the gas-phase dissociation WS2⁻ → WS⁻ + S / ωB97M-V//ωB97X-D3(BJ) (remark: not checked against measurements; a ground state's spin is unsure) / dissociation energy D_0 5.99 eV
gas-phase dissociation W(CO)5(CNMe)⁺ → W(CO)4(CNMe) + CO⁺, CNMe: methyl isocyanide / ωB97M-V//ωB97X-D3(BJ) (remark: not checked against measurements; far from the other functionals) / dissociation energy D_0 8.88 eV
the gas-phase dissociation AlH(NH2)⁻ → AlH⁻ + NH2 / ωB97M-V//ωB97X-D3(BJ) (remark: not checked against measurements) / dissociation energy D_0 3.89 eV
formation of the OH⁻ fragment ion from gas-phase MgH(OH)⁻ by neutral loss of MgH / ωB97M-V//ωB97X-D3(BJ) (remark: not checked against measurements) / dissociation energy D_0 3.12 eV
gas-phase dissociation WOCl4(SMe2)⁺ (in loosely held pieces) → WOCl3(SMe2)⁺ + Cl / ωB97M-V//ωB97X-D3(BJ) (remark: not checked against measurements; DFT may falsely share the charge between the ion's pieces) / dissociation energy D_0 1.23 eV
dissociation of rearranged RuH2F⁺ into RuHF and H⁺ in the gas phase / ωB97M-V//ωB97X-D3(BJ) (remark: not checked against measurements; a ground state's spin is unsure) / dissociation energy D_0 7.55 eV
loss of Cl⁻ from gaseous ScCl2Br⁻ to give ScClBr / ωB97M-V//ωB97X-D3(BJ) (remark: not checked against measurements; unsure, as CCSD(T) disagrees) / dissociation energy D_0 3.46 eV
the gas-phase dissociation TeO2Br2⁺ → TeO2Br + Br⁺ / ωB97M-V//ωB97X-D3(BJ) (remark: not checked against measurements) / dissociation energy D_0 2.67 eV